| Crystal | Space group | Case | Theory | Remark | Result |
|---|---|---|---|---|---|
| ZnO (zinc monoxide) | - | -0.8% [1-100] uniaxial strain | PBE | - | min. optical phonon freq. at Γ (imag. as negative) 89.66 cm^-1 |
| AgCu3Br4 | P-43m, cubic | - | PBEsol | - | min. optical phonon freq. at Γ (imag. as negative) 27.40 cm^-1 |
| trigonal elemental selenium | P3_121, trigonal | under biaxial strain of +2% in the (0001) plane | r2SCAN+D3(BJ) | - | min. optical phonon freq. at Γ (imag. as negative) 100.5 cm^-1 |
| Au2S (digold sulfide) | Pn-3m, cubic | at p = 1.5 GPa | SevenNet-0+D3(BJ) (machine-learned potential) | - | min. optical phonon freq. at Γ (imag. as negative) 16.17 cm^-1 |
| Sn2GeSiO8 | I-4, tetragonal | - | MACE-MPA-0+D3(BJ) (machine-learned potential) | - | min. optical phonon freq. at Γ (imag. as negative) 99.88 cm^-1 |
| ZnSnN2 (zinc tin nitride) | R3m, rhombohedral | - | LDA | - | min. optical phonon freq. at Γ (imag. as negative) 93.05 cm^-1 |
| CuPt-ordered GaInP2 | - | under biaxial strain of +1% in the (0001) plane | GFN1-xTB (tight binding) | - | min. optical phonon freq. at Γ (imag. as negative) 54.79 cm^-1 |
| GaLuO3 | P3m1, trigonal | under biaxial strain of -3.6% in the (0001) plane | PBEsol | - | min. optical phonon freq. at Γ (imag. as negative) 79.13 cm^-1; average ε_∞ 4.271; orientationally averaged refractive index in the long-wavelength limit 2.067 |
| orthorhombic silver aluminium oxide | - | under biaxial strain of -2.4% in the (010) plane | PBEsol | - | min. optical phonon freq. at Γ (imag. as negative) 46.88 cm^-1 |
| Au3CsSbCl | P3m1, trigonal | - | PET-MAD-S 1.6+D3(BJ) (machine-learned potential) | doubtful: it relaxed to a cell whose proportions differ from the given one's by over 8% | min. optical phonon freq. at Γ (imag. as negative) 25.42 cm^-1 |
| Cr3TaCN3 | P3m1 | - | PET-OMat-S (machine-learned potential) | - | min. optical phonon freq. at Γ (imag. as negative) 129.6 cm^-1 |
| Na6PBi | P-6m2, hexagonal | under biaxial strain of +2.25% in the (0001) plane, other dimensions fixed | PBEsol | - | min. optical phonon freq. at Γ (imag. as negative) 49.85 cm^-1 |
| B2NAs | R3m, rhombohedral | at the lattice parameters of B2NP | PBEsol | - | min. optical phonon freq. at Γ (imag. as negative) 203.6 cm^-1 |
| rocksalt scandium monosulphide | - | under biaxial strain of +2% in the (001) plane | PBEsol | - | min. optical phonon freq. at Γ (imag. as negative) 285.0 cm^-1 |
| Cd3HgS3Se | P3m1, trigonal | at the lattice parameters of HgZn3S3Se | PBE | - | min. optical phonon freq. at Γ (imag. as negative) -27.60 cm^-1 |
| beta-GaSe | P63/mmc | at 1.5 GPa | LDA | - | min. optical phonon freq. at Γ (imag. as negative) 25.16 cm^-1 |
| GaBP2 | P3m1, trigonal | under biaxial strain of +2% in the (0001) plane | SevenNet-0 (machine-learned potential) | - | min. optical phonon freq. at Γ (imag. as negative) 135.8 cm^-1 |
| InS | C2/m | +3% biaxial strain in the (010) plane | LDA | - | min. optical phonon freq. at Γ (imag. as negative) 58.50 cm^-1 |
| hexagonal close-packed titanium | - | - | MACE-MPA-0 (machine-learned potential) | - | min. optical phonon freq. at Γ (imag. as negative) 111.3 cm^-1 |
| TaTiC2 | P4/mmm, tetragonal | - | PET-OMat-S (machine-learned potential) | - | min. optical phonon freq. at Γ (imag. as negative) 234.6 cm^-1 |
| AlGaNAs | P-6m2, hexagonal | - | PET-OMAD-S (machine-learned potential) | - | min. optical phonon freq. at Γ (imag. as negative) -372.4 cm^-1 |
| Cu7InO4 | C2/m, monoclinic | - | MACE-MPA-0 (machine-learned potential) | - | min. optical phonon freq. at Γ (imag. as negative) 36.92 cm^-1 |
| RbZnF3 (rubidium trifluorozincate) | Pm-3m, cubic | at the lattice parameters of RbCdF3 | PBEsol | - | min. optical phonon freq. at Γ (imag. as negative) -112.4 cm^-1; average ε_∞ 2.507; orientationally averaged refractive index in the long-wavelength limit 1.583; birefringence (n_e − n_o) 0.000 |
| Sn2CaSrO6 | I-42m, tetragonal | - | SevenNet-l3i5 (machine-learned potential) | - | min. optical phonon freq. at Γ (imag. as negative) -143.2 cm^-1 |
| In4S3Se3 | P2/m, monoclinic | - | SevenNet-0+D3(BJ) (machine-learned potential) | - | min. optical phonon freq. at Γ (imag. as negative) -71.86 cm^-1 |
| Na6SiTe | P-6m2 | - | PET-OMat-S (machine-learned potential) | - | min. optical phonon freq. at Γ (imag. as negative) 30.54 cm^-1 |
| rutile tin(IV) oxide | - | - | r2SCAN | - | min. optical phonon freq. at Γ (imag. as negative) 119.4 cm^-1 |
| InScN2 | P3m1, trigonal | - | PET-OMAD-S (machine-learned potential) | - | min. optical phonon freq. at Γ (imag. as negative) 115.3 cm^-1 |
| HgCdS2 | P3m1, trigonal | +1% [0001] uniaxial strain | Stillinger-Weber (force field) | - | min. optical phonon freq. at Γ (imag. as negative) 74.21 cm^-1 |
| Sn2NiPd | Pmc2_1, orthorhombic | - | PBE | - | min. optical phonon freq. at Γ (imag. as negative) 65.65 cm^-1 |
| LiTaO3 (lithium metatantalate) | R-3c, rhombohedral | -0.75% [1-100] uniaxial strain | PBEsol | - | min. optical phonon freq. at Γ (imag. as negative) -166.9 cm^-1 |
| Cd2Al | I4/mmm, tetragonal | at the lattice parameters of AlAu2 | PBEsol | - | min. optical phonon freq. at Γ (imag. as negative) 140.7 cm^-1 |